First-principles data

Compound  Space group  System  Method  Surface energy [J/m2]
NiIr₂  Immm  (011) surface, spin-unpolarized  DFT-r2SCAN  2.76
MgZn₂Te₃  Cc  (331̄) surface  DFT-r2SCAN  0.33